Computed values

| Crystal | Case | Functional | Remark | Result |
|---|---|---|---|---|
| MoCp(CO)2(NO) adsorbed on Mo(110) precovered with 4.6 O per nm² | 1.75 nm² of surface per periodic cell | rev-vdW-DF2 | this method missed its lab check on clean surfaces | adsorbate binding energy (negative = attractive) -6.00 eV |
| SiH2I2 adsorbed on Si-terminated PtSi(011) (axes b < a < c) precovered with 3.8 CH3 per nm² | 1.58 nm² of surface per periodic cell | rev-vdW-DF2 | this method missed its lab check on clean surfaces | adsorbate binding energy (negative = attractive) -0.58 eV |
| NiCl2 on Al-terminated NiAl(100) | - | rev-vdW-DF2 | this method missed its lab check | adsorbate binding energy (negative = attractive) -5.54 eV; energy of formation from Ni(s), HCl(g) and H2(g) -4.11 eV |
| SiHI3 adsorbed on the Si-terminated HfSi(210) surface (b < c < a) | - | RPBE//rev-vdW-DF2 | the same calculation in rev-vdW-DF2 missed its lab check; an adsorbate has partly split; some starts fell apart, so it may be short-lived | adsorbate binding energy (negative = attractive) -0.95 eV; ΔE_f (vs. HI(g), SiH4(g), H2(g)) -2.76 eV |